{"compound": "NiCuAl₂", "space_group": "P2/m", "system": "biaxially strained by +1% in the (001) plane, cell otherwise fixed", "method": "WC", "theoretical bandgap energy [eV]": 0.00}
{"compound": "alpha-SnCN₂H₅I₃", "space_group": "Amm2", "method": "DFT-PBEsol", "formation energy from the elements [eV atom⁻¹]": -0.46}
{"compound": "RuBiO₃", "space_group": "Pm3̄m", "method": "DFT (r2SCAN)", "average DOS within approximately ±0.2 eV of the Fermi level [states/eV per atom]": 0.579, "degree of spin polarisation around EF [%]": -74.51, "highest spin moment of any atom [Bohr magnetons]": 0.674}
{"compound": "HfNbCN", "space_group": "R3m", "method": "DFT (r2SCAN)", "V/N [A^3/atom]": 11.5}
{"compound": "Zn6Te5Se", "space_group": "P31m", "method": "DFT (r2SCAN)", "theoretical min. direct gap [eV]": 1.628}
{"compound": "Cd₃S₂Se", "space_group": "Cm", "method": "Stillinger-Weber (force field)", "V/N [A^3/atom]": 25.8}
{"compound": "BaAl₂", "space_group": "Fd3̄m", "method": "PBEsol+D3(BJ)", "average DOS within approximately ±0.2 eV of the Fermi level [states/eV per atom]": 0.544, "G_Hill [GPa]": 37.68, "E_VRH [GPa]": 90.98, "elastic tensor component C11 [GPa]": 101.2, "elastic tensor component C12 [GPa]": 27.09, "elastic tensor component C44 [GPa]": 38.11}
{"compound": "GaAlN2", "space_group": "P3m1", "system": "+2% biaxial strain in the (0001) plane, other dimensions held", "method": "GW (G0W0 from PBE)", "theoretical bandgap energy [eV]": 3.97}